Calculated properties

With r²SCAN+rVV10, we obtain for the etch step (*Si)2(*SiH)Ge(OH) + H2O(g) → (*Si)(*SiH)Ge(OH)2 + *SiH (H2O breaking the Ge-Si back bond) on Si<sub>0.5</sub>Ge<sub>0.5</sub>(100)-(2×1):H (one H per dimer atom) (site: Ge, initial bonds: O 1.81 Å, Si 2.40 Å, Si 2.42 Å, Si 2.46 Å, bond broken: 2.42 Å, cell area: 1.22 nm²) (remark: not checked against measurements; one random arrangement of the alloy) an adsorption energy ΔE<sub>ads</sub> of the unreacted species (more negative = more strongly bound) of -0.50 eV and a ΔE (separated reactants → product) of 0.27 eV.
Calculations on the etch step (*N)2SiF2 + H2O(g) → (*N)SiF2(OH) + *NH (H2O breaking the Si-N back bond; once the site has reacted with 1 HF) on amorphous Si<sub>3</sub>N<sub>4</sub> functionalized with NH<sub>2</sub> (4.3/nm²) and NH (4.3/nm²) (reacting Si: initial d(Si-F) = 1.59, 1.61 Å, d(Si-N) = 1.73, 1.75 Å, 1.73 Å bond broken, 1.16 nm² supercell) with RPBE//r²SCAN+rVV10 (remark: not checked against measurements; one patch of a glass that a learned potential made; one site of one small amorphous model; the surface is metastable, as it has a lower form) yield an adsorption energy ΔE<sub>ads</sub> of the unreacted species (more negative = more strongly bound) of -0.03 eV and a net energy change from non-interacting reactants to product at the preferred site among those tested of -0.79 eV.
Calculations on the reaction O-H* + Cu(dmap)2 → O-Cu(dmap)* + Hdmap (first ligand exchange; dmap = 1-dimethylamino-2-propoxo) on α-cristobalite SiO2(101) with 4.9 single silanols per nm² (1.63 nm² cell) with RPBE//r²SCAN+rVV10 (remark: not checked against measurements) yield an E<sub>ads</sub> of the unreacted molecule (negative = bound) of -0.19 eV, an energy of reaction between isolated reactants and isolated products of 0.04 eV, a reaction energy from separated reactants to separated products, best site found of -0.06 eV, an E<sub>rxn</sub> with the gaseous product still adsorbed, relative to the separated reactants of 0.05 eV and an energy cost of desorbing the gaseous product from the surface of -0.02 eV.
Calculations on the etch step (*Ge)2(*GeCl)GeCl + HF(g) → (*Ge)2(*GeCl)GeF + HCl(g) (HF replacing Cl) on Cl-Ge(100) surface (2×1, 1 Cl on each dimer atom) (supercell cross-section 1.28 nm²) with HSE06-D3(BJ)//r²SCAN+rVV10 with a CCSD(T) cluster correction (remark: not checked against measurements) yield an adsorption energy ΔE<sub>ads</sub> of the unreacted species (more negative = more strongly bound) of -0.20 eV, an E(separated products) − E(separated reactants) of 0.44 eV, an energy of reaction from infinitely separated reactants to surface-bound products prior to desorption of 0.31 eV and an energy required to desorb the volatile reaction product of 0.12 eV.
Calculations on the etch step (*O)2(*SiH)SiH + HCl(g) → (*O)(*SiH)SiHCl + *OH (HCl breaking the Si-O back bond; O inserted in two of its back bonds) on H-Si(100) surface (2×1, 1 H on each dimer atom) (supercell cross-section 1.18 nm²) with HSE06-D3(BJ)//r²SCAN+rVV10 with a ωB97M-V cluster correction (remark: not checked against measurements) yield an adsorption energy ΔE<sub>ads</sub> of the unreacted species (more negative = more strongly bound) of -0.28 eV and a ΔE (separated reactants → product) of -0.09 eV.
Calculations on the reaction O-Hf(C5H5)(NMe2)2* + O3 → O-Hf(NMe2)2(C5H5O3)* (oxidant's insertion; following O-H* + HfCp(NMe2)3 → O-Hf(C5H5)(NMe2)2* + HNMe2; the grafted Hf is bonded to two O of the surface) on hydroxylated monoclinic-phase HfO<sub>2</sub> (-111), OH site density 2.3 per nm² terminal plus 2.3 per nm² bridging (periodic surface cell, 1.31 nm²) with HSE06-D3(BJ)//r²SCAN+rVV10 (remark: not checked against measurements) yield an E<sub>ads</sub> of the unreacted molecule (negative = bound) of -0.10 eV and a reaction energy ΔE, separated reactants → product of -1.19 eV.
Calculations on the reaction CH4(g) + H* → CH3* + H2(g) (exchange with a surface group; the two bonds swap partners) at a surface Si atom on 4H-SiC(0001):H (periodic surface cell, 0.98 nm²) with RPBE//r²SCAN+rVV10 (remark: not checked against measurements) yield an E<sub>ads</sub> of the unreacted molecule (negative = bound) of 0.03 eV, an energy of reaction between isolated reactants and isolated products of 0.52 eV, an E<sub>rxn</sub> with the gaseous product still adsorbed, relative to the separated reactants of 0.52 eV and an energy cost of desorbing the gaseous product from the surface of 0.00 eV.
Calculations on the ligand transfer O* + SO2Cl2 → O-SO2Cl* + Cl*, which hands Cl to a top Ti atom (originally bonded to 5 O) on bare anatase TiO2(101) (1.55 nm² cell) with r²SCAN+rVV10 (remark: not checked against measurements) yield an adsorption energy E<sub>ads</sub> prior to reaction, with negative values for exothermic adsorption of -0.67 eV, a ΔE<sub>rxn</sub> (separated reactants → product) of -1.64 eV and an energy change of reaction from isolated reactants to product, best site found of -2.02 eV.